Computed values

Formula & System & Functional & Remark & Result \\
\hline
PF$_3$ overlayer on Ru(0001) & periodic surface cell of 1.02 square nanometres & rev-vdW-DF2 & - & integral adsorption energy per adsorbate at 6.9 nm⁻² (negative if bound) -1.12 eV \\
layer of adsorbed AlF on aluminum-terminated Al$_3$Ti (110) & periodic surface cell of 1.4 square nanometres & r²SCAN+rVV10//rev-vdW-DF2 & not checked against measurements; at best metastable in rev-vdW-DF2 & integral adsorption energy per adsorbate at 10.7 nm⁻² (negative if bound) -2.37 eV; integral adsorption energy per adsorbate at 12.9 nm⁻² (negative if bound) -2.19 eV \\
NO overlayer on Mo(321) & periodic surface cell of 1.11 square nanometres & rev-vdW-DF2 & the surface itself rearranges & integral adsorption energy per adsorbate at 11.7 nm⁻² (negative if bound) -3.31 eV \\
C$_6$H$_6$ adlayer on Si-terminated TiSi$_2$ (C54) (111) & periodic surface cell of 1.36 square nanometres & RPBE//rev-vdW-DF2 & not checked against measurements & integral adsorption energy per adsorbate at 0.7 nm⁻² (negative if bound) 0.22 eV; integral adsorption energy per adsorbate at 1.5 nm⁻² (negative if bound) 0.27 eV; integral adsorption energy per adsorbate at 2.2 nm⁻² (negative if bound) 0.27 eV; integral adsorption energy per adsorbate at 2.9 nm⁻² (negative if bound) 0.25 eV \\
an adlayer of C6H6 on Si-terminated TiSi(210) (axes b < c < a) & 0.97 nm² cell & optB88-vdW//rev-vdW-DF2 & not checked against measurements & integral adsorption energy per adsorbate at 1.0 nm⁻² (negative if bound) -0.73 eV; integral adsorption energy per adsorbate at 2.1 nm⁻² (negative if bound) -0.75 eV; integral adsorption energy per adsorbate at 3.1 nm⁻² (negative if bound) -0.74 eV; integral adsorption energy per adsorbate at 4.1 nm⁻² (negative if bound) -0.76 eV \\
CO on CoSi$_2$(110) with mixed Co/Si termination & periodic surface cell of 1.21 square nanometres & RPBE//rev-vdW-DF2 & not checked against measurements; a forced packing, past saturation & integral adsorption energy per adsorbate at 11.5 nm⁻² (negative if bound) -0.56 eV \\
AlCl overlayer on Rh(211) & periodic surface cell of 1.07 square nanometres & rev-vdW-DF2 & not checked against measurements & integral adsorption energy per adsorbate at 13.1 nm⁻² (negative if bound) -3.16 eV \\
adlayer of dmbd on Ru/Si-terminated CsCl-type RuSi(110) & 1.7 nm² cell, dmbd: 2,3-dimethylbutadiene & RPBE//rev-vdW-DF2 & not checked against measurements & integral adsorption energy per adsorbate at 0.6 nm⁻² (negative if bound) 0.10 eV; integral adsorption energy per adsorbate at 1.2 nm⁻² (negative if bound) 0.24 eV; integral adsorption energy per adsorbate at 1.8 nm⁻² (negative if bound) 0.42 eV; integral adsorption energy per adsorbate at 2.4 nm⁻² (negative if bound) 0.66 eV \\